Computed values

Task: estimate the r²SCAN shifted to the HSE06 gap result for In6Sn8S19 (P1).
Answer: calculated onset–gap separation (E_onset − E_gap) 0.42 eV, absorption threshold for vertical transitions at α = 10 μm⁻¹ 2.26 eV, direct optical absorption coefficient α at λ = 589 nm 5.8 per μm and ideal solar cell efficiency for a 0.5 μm thick absorber with direct absorption only 22.7 %

Q: What does r2SCAN meta-GGA give for ScHf2Al2 (P4/mbm)?
A: The λ_dip (reflectance) is 420 nm and the reflectance at the local minimum of the reflection spectrum is 38 %.

Q: What does r²SCAN+rVV10 give for RhBi3 (Pnma)?
A: The ε′(633 nm) is 2.2 and the imaginary relative permittivity (2nk) at 633 nm is 26.

Q: What does r2SCAN meta-GGA give for Na3Mn3TaSe8 (R-3m)?
A: The total magnetic moment per atom is 0.9 μB/atom.

Q: What does r²SCAN+U give for CsNpF6 (R-3)?
A: The electric field gradient Vzz at Cs is 7.35 ×10²¹ V/m², the cesium electric field gradient (EFG) asymmetry parameter is 0.08, the absolute value of the nuclear quadrupole coupling constant of cesium is 0.610 MHz, the highest ν_NQR(Cs) is 0.131 MHz, the electric field gradient Vzz at F is 5.17 ×10²¹ V/m² and the fluorine electric field gradient (EFG) asymmetry parameter is 0.47.

Task: estimate the r2SCAN meta-GGA result for Rb2HfF6 (P-3m1).
Answer: nearest-neighbour bond length d(Hf–F) 2.00 Å and nearest-neighbour bond length d(Rb–F) 2.89 Å

Q: What does r²SCAN+rVV10 give for TeSe2 (P-3m1)?
A: The second-order elastic constant C11 is 88.3 GPa, the second-order elastic constant C12 is 22.3 GPa, the second-order elastic constant C13 is 15.7 GPa, the second-order elastic constant C33 is 30.4 GPa, the second-order elastic constant C44 is 13.2 GPa and the second-order elastic constant C14 is -7.4 GPa.

Q: What does r2SCAN meta-GGA give for ScZrPd4Ga2 (P-6m2)?
A: The absolute value of the nuclear quadrupole coupling constant of zirconium is 23.2 MHz, the highest ν_NQR(Zr) is 6.96 MHz, the electric field gradient Vzz at Ga is 10.5 ×10²¹ V/m², the gallium electric field gradient (EFG) asymmetry parameter is 0.00, the absolute value of the nuclear quadrupole coupling constant of gallium is 43.2 MHz and the highest ν_NQR(Ga) is 21.6 MHz.

Task: estimate the r2SCAN meta-GGA result for La2PtCuAs2O2 (P-4m2).
Answer: colour parameter L* 59, CIE a* -9, b* coordinate in CIELAB colour space -13 and metric chroma C*ab 15

Task: estimate the r²SCAN+U result for K2VCl4F2 (C2/m).
Answer: volume per atom 22 Å^3/atom

Task: estimate the r²SCAN shifted to the HSE06 gap result for Ca2Nb2O7 (C2/m).
Answer: principal refractive index at 589 nm (3° from a) 1.86, principal refractive index at 589 nm (axis nearly normal to the ab plane) 1.88 and index of refraction for b-polarized light (589 nm) 1.91
Experimentally, Ca2Nb2O7 (P21) has a refractive index of 2.17 (single crystal, greatest principal value).

Q: What does r2SCAN meta-GGA give for LaMnN2 (Pmmn)?
A: The rigidity modulus is 93.3 GPa, the elastic modulus is 235 GPa, the Poisson coefficient is 0.26, the mass per unit volume is 6.86 g/cc, the bulk modulus of elasticity is 160 GPa and the universal anisotropy index A^U is 0.40.

Task: estimate the r2SCAN meta-GGA result for CrCoAs2 (Pmn21).
Answer: total magnetic moment per atom 0.8 μB/atom

Task: estimate the r²SCAN+rVV10 result for Ba2LaPaAs4 (P2/m).
Answer: nearest-neighbour bond length d(Pa–As) 2.85 Å, nearest-neighbour bond length d(La–As) 3.06 Å and nearest-neighbour bond length d(Ba–As) 3.26 Å

Q: What does r²SCAN+U+rVV10 give for CsPbFe2Cl8 (P-1)?
A: The formation energy from the elements is -1.3 eV per atom.

Task: estimate the r²SCAN+rVV10 shifted to the HSE06 gap result for TlBaPSe4 (P21/m).
Answer: static refractive index n(0) 2.51, electronic contribution to the dielectric constant 6.32, refractive index at a wavelength of 589 nm 2.73, optical anisotropy Δn in the long-wavelength limit 0.079, Δn at 589 nm 0.119 and absorption threshold for vertical transitions at α = 1 μm⁻¹ 2.52 eV

Q: What does r²SCAN+rVV10 give for ZrTaSe4 (C2/m)?
A: The Zr 4d partial density of states at the Fermi level per eV per Zr atom is 0.52, the Ta 5d partial density of states at the Fermi level per eV per Ta atom is 0.97 and the Se 4p partial density of states at the Fermi level per eV per Se atom is 0.13.

Q: What does r2SCAN meta-GGA give for ordered W0.5Mo0.5Al (P4mm)?
A: The second-order elastic constant C11 is 327 GPa, the second-order elastic constant C12 is 110 GPa, the second-order elastic constant C13 is 134 GPa, the second-order elastic constant C33 is 294 GPa, the second-order elastic constant C44 is 147 GPa and the second-order elastic constant C66 is 135 GPa.

Q: What does r2SCAN meta-GGA give for Zr6CP2 (C2/m)?
A: The second-order elastic constant C11 is 192 GPa, the second-order elastic constant C12 is 98.6 GPa, the second-order elastic constant C13 is 94.4 GPa, the second-order elastic constant C22 is 257 GPa, the second-order elastic constant C23 is 101 GPa and the second-order elastic constant C33 is 242 GPa.

Task: estimate the r2SCAN meta-GGA result for CaNiAgGe (P4/nmm).
Answer: volume per atom 20 Å^3/atom

Q: What does r²SCAN+U+rVV10 give for CuAsF5 (C2/c)?
A: The average Bader volume per Cu atom is 9.4 Å³, the average Bader volume per As atom is 14.7 Å³ and the average Bader volume per F atom is 13.3 Å³.

Task: estimate the r2SCAN meta-GGA result for SrRhSi3 (I4mm).
Answer: ρλ along the worst axis 19.0 ×10⁻¹⁶ Ω m²

Q: What does r²SCAN+rVV10 give for Sr2PtBr8 (C2/m)?
A: The volume per atom is 34 Å^3/atom.

Task: estimate the r2SCAN meta-GGA result for Pu3Ga (Pm-3m).
Answer: average Pu Bader charge 0.42 e and average Ga Bader charge -1.27 e

Q: What does r2SCAN meta-GGA give for HfAgAu6 (C2/m)?
A: The imaginary part of the interband dielectric function at 3 eV is 15 and the imaginary part of the interband dielectric function at 5 eV is 7.1.

Task: estimate the r²SCAN+rVV10 shifted to the HSE06 gap result for C14H13N3O6 (P21).
Answer: static refractive index n(0) 1.78, electronic contribution to the dielectric constant 3.16, refractive index at a wavelength of 589 nm 1.84, optical anisotropy Δn in the long-wavelength limit 0.324, Δn at 589 nm 0.366 and Abbe number 17

Task: estimate the r2SCAN meta-GGA result for Sc3PdCu2Al3 (P-62m).
Answer: formation energy from the elements -0.6 eV per atom

Q: What does r²SCAN+rVV10 give for LiYCdCl6 (P-31c)?
A: The electron effective mass m* is 0.96 m_e.

Task: estimate the r2SCAN meta-GGA result for La6Mg23N (Fm-3m).
Answer: volume per atom 25 Å^3/atom

Q: What does r2SCAN meta-GGA give for Mn4Zn5 (I4/mmm)?
A: The B0 is 88 GPa.

Q: What does r²SCAN+rVV10 give for KTmSnCl6 (P312)?
A: The energy separation between the two highest valence bands is 1.37 eV.

Task: estimate the r2SCAN meta-GGA result for NbNiZn2 (P4/mmm).
Answer: formation energy from the elements -0.2 eV per atom